Simulation summary

crystal & system & functional & remark & result \\
\hline
clean Cu(111) surface & reaction RuO4 → RuO3* + O* at a full inhibitor layer of butyltrihydroxysilane (bound by Si(nBu)(OH)3 → SiC4H11O3* + ½ H2; 5.4 per nm²), 1.48 nm² periodic slab model & r²SCAN+rVV10 & not checked against measurements; a higher saddle may lie on the way; from a constrained structure, not a true saddle; the inhibitors move aside, over an unknown barrier; the reference layer relaxed to a lower form & ETS relative to the separated reactants 1.31 eV; barrier height measured from the adsorbed state 1.88 eV; change in transition-state energy on inhibition, inhibited minus uninhibited, most favourable site on each surface 4.12 eV \\
clean Ru(0001) surface & reaction [C4H9S]* + Al(iBu)3 → iBu* + [C4H9S]Al(iBu)2 (Al(iBu)3 = triisobutylaluminium) at a full inhibitor layer of butanethiol (bound by BuSH → C4H9S* + ½ H2; 5.7 per nm²), less one molecule per cell,, 1.57 nm² periodic slab model & rev-vdW-DF2//r²SCAN+rVV10 & not checked against measurements; a higher saddle may lie on the way; an inhibitor lifts off the surface, over an unknown barrier; an unconfirmed saddle & ETS relative to the separated reactants 1.60 eV; barrier height measured from the adsorbed state 2.30 eV \\
amorphous HfO₂ with 6.7 OH/nm² & reaction O-H* + HfCp(NMe2)3 → O-Hf(C5H5)(NMe2)2* + HNMe2 (HfCp(NMe2)3 = (cyclopentadienyl)tris(dimethylamido)hafnium) at a full inhibitor layer of trimethoxy(phenyl)silane (bound by SiPh(OMe)3 + H* → SiC8H11O2* + CH4O; 2.5 per nm²), 1.19 nm² periodic slab model & ωB97M-V//r²SCAN+rVV10 & not checked against measurements; a structure isn't fully relaxed; from a constrained structure, not a true saddle; one patch of a glass that a learned potential made & ETS relative to the separated reactants 4.81 eV; barrier height measured from the adsorbed state 5.72 eV; change in transition-state energy on inhibition, inhibited minus uninhibited, most favourable site on each surface 6.62 eV \\
TiN(111) + 1 ML O (next-layer N sites) + 1/3 ML H (on O) & reaction O-H* + Ru(EtCp)2 → O-Ru(EtCp)* + EtCpH (Ru(EtCp)2 = bis(ethylcyclopentadienyl)ruthenium) at a full inhibitor layer of 3-hexyne (bound by hexyne + H* → C6H11*; 3.1 per nm²), 1.62 nm² periodic slab model & r²SCAN+rVV10 & not checked against measurements; from a constrained structure, not a true saddle & ETS relative to the separated reactants 4.56 eV; barrier height measured from the adsorbed state 5.20 eV; change in transition-state energy on inhibition, inhibited minus uninhibited, most favourable site on each surface 3.63 eV \\
hydroxylated α-cristobalite SiO₂(101) (4.9 single silanols/nm²) & reaction Ru(tmm)(CO)3 → Ru(tmm)(CO)2* + CO (Ru(tmm)(CO)3 = tricarbonyl(trimethylenemethane)ruthenium) at a full inhibitor layer of (dimethylamino)trimethylsilane (bound by SiMe3(NMe2) + H* → SiC3H9* + C2H7N; 2.5 per nm²), 1.63 nm² periodic slab model & rev-vdW-DF2//r²SCAN+rVV10 & not checked against measurements & ETS relative to the separated reactants 2.35 eV; barrier height measured from the adsorbed state 2.75 eV; change in transition-state energy on inhibition, inhibited minus uninhibited, most favourable site on each surface 1.15 eV; ΔE, separated reactants → adsorbed products 1.94 eV; reaction energy between isolated reactants and isolated products 1.99 eV \\
clean W(110) surface & reaction [C3H4F3S]* + Hf(NMe2)4 → NMe2* + [C3H4F3S]Hf(NMe2)3 (Hf(NMe2)4 = tetrakis(dimethylamido)hafnium) at a full inhibitor layer of CF3C2H4SH (bound by CF3C2H4SH → C3H4SF3* + ½ H2; 6.1 per nm²), less one molecule per cell,, 1.48 nm² periodic slab model & r²SCAN+rVV10 & not checked against measurements; an inhibitor lifts off the surface, over an unknown barrier; from a constrained structure, not a true saddle; the reference layer relaxed to a lower form & ETS relative to the separated reactants 6.45 eV; barrier height measured from the adsorbed state 7.08 eV \\